* ordered Zr<sub>0.9375</sub>Ti<sub>0.0625</sub>O<sub>2</sub> (#1), no spin: r2SCAN calculated band gap 3.39 eV
* SrAl<sub>4</sub>O<sub>7</sub> (#15): HSE06 calculated band gap 5.55 eV; vs experiment: SrAl4O7 (C2/c): optical gap 5.11 eV (powder, doped with 15% Dy3+, combustion synthesis, UV absorption)
* In<sub>2</sub>SnTe (#160): HSE06 calculated band gap 0.00 eV
* phenacite-type Li<sub>2</sub>MoO<sub>4</sub>: HSE06 calculated band gap 5.95 eV